compound, symmetry, theory, remark, net spin moment [μ_B/atom]
antiperovskite MnFe3N, -, r2SCAN, -, 2.32
BaGaSiH, P3m1, HSE06, -, 0.00
SrMnGe (strontium manganese germanide), P4/nmm, PBE, -, 0.00
FeV3O8 (iron vanadium oxide), Cm, r2SCAN+U, -, 0.00
Mn5Ti7O16 (manganese titanium oxide), P-1, r2SCAN+U, -, 0.32
NbSeS, R3m, optB86b-vdW, -, 0.00
KAgPdF6 (potassium silver palladium fluoride), F-43m, r2SCAN, -, 0.00
LaMnCuGe2 (lanthanum manganese copper germanide), I-4m2, r2SCAN, -, 0.80
half-Heusler ScAuSn, -, r2SCAN+rVV10, -, 0.00
Ta5Al3C (tantalum aluminum carbide), P63/mcm, PBE, -, 0.00
NaCo3H6, C2/m, r2SCAN, the magnetic order is undecided, 0.40
Tl2BI6, I-42m, r2SCAN, -, 0.00
K3 O8 P2 Sm1, P21/m, r2SCAN0, 4f moments left out, 0.00
Mg-Mn-Sn compound MgMnSn, P4/nmm, r2SCAN, -, 0.00
Na2 O12 P4 Sr1, C2, HSE06, -, 0.00
RbPt4P, P4/mmm, r2SCAN, -, 0.00